Simulation summary

I in place of one Ru atom in the top plane of the Ru(10-10) surface, I relaxes off the site
functional: r2SCAN+rVV10 on rescaled rev-vdW-DF2 geometries
remark: the same calculation in rev-vdW-DF2 missed its lab check on pure metals; metastable, as the impurity lies lower away from the site
substitution energy (I taken from gaseous HI minus ½ H2, Ru returned to solid Ru): -1.36 eV
segregation energy (from the like site 4.6 Å deep, negative if this site is favored): -5.31 eV

P in place of one Co atom 4.1 Å below the Al/Co-terminated CoAl(110) surface
functional: RPBE on rescaled rev-vdW-DF2 geometries
remark: the same calculation in rev-vdW-DF2 missed its lab check on pure metals
substitution energy (P taken from gaseous PH3 minus 3/2 H2, Co returned to ferromagnetic solid Co): 2.45 eV

F in place of one Al atom 4.2 Å below the Al/Ni-terminated NiAl(110) surface, F relaxes off the site
functional: RPBE on rescaled rev-vdW-DF2 geometries
remark: the same calculation in rev-vdW-DF2 missed its lab check on pure metals
substitution energy (F taken from gaseous HF minus ½ H2, Al returned to solid Al): 3.70 eV

O_Nb defect 2.2 Å below the Nb(110) surface, oxygen relaxes away from the ideal site
functional: BEEF-vdW on rescaled rev-vdW-DF2 geometries
remark: the same calculation in rev-vdW-DF2 missed its lab check on pure metals; metastable, as a structure with a displaced host atom lies lower
substitution energy (O taken from gaseous H2O minus H2, Nb returned to solid Nb): 0.86 eV
segregation energy (from the like site 4.6 Å deep, negative if this site is favored): 0.28 eV

substitutional In on one Si site 0.6 Å below the Si-terminated C54-TiSi2(111) surface, cell edges a₀ < b₀ < c₀
functional: RPBE on rescaled rev-vdW-DF2 geometries
remark: the same calculation in rev-vdW-DF2 missed its lab check on pure metals; the clean surface is partly reconstructed
substitution energy (In taken from gaseous InH3 minus 3/2 H2, Si returned to solid Si): -1.22 eV
segregation energy (from the like site 4.4 Å deep, negative if this site is favored): -1.27 eV

one Pt atom filling a single Nb vacancy 3.3 Å beneath the Si-terminated (10-12) facet of NbSi2
functional: rev-vdW-DF2
remark: this method missed its lab check on pure metals
substitution energy (Pt taken from solid Pt, Nb returned to solid Nb): 1.10 eV
segregation energy (from the like site 4.1 Å deep, negative if this site is favored): -0.38 eV

substitutional Sb at the Si site 4.2 Å below the Si-terminated (011) surface of MnP-type RhSi, indices refer to a cell with b < a < c
functional: r2SCAN+rVV10 on rescaled rev-vdW-DF2 geometries
remark: the same calculation in rev-vdW-DF2 missed its lab check on pure metals
substitution energy (Sb taken from gaseous SbH3 minus 3/2 H2, Si returned to solid Si): 0.04 eV

oxygen replacing one molybdenum atom 2.4 Å beneath the silicon-terminated (10-11) face of hexagonal MoSi2, oxygen relaxes away from the ideal site
functional: RPBE on rescaled rev-vdW-DF2 geometries
remark: the same calculation in rev-vdW-DF2 missed its lab check on pure metals; metastable, as the impurity lies over 1 eV lower away from the site
substitution energy (O taken from gaseous H2O minus H2, Mo returned to solid Mo): 2.99 eV
segregation energy (from the like site 4.6 Å deep, negative if this site is favored): -0.59 eV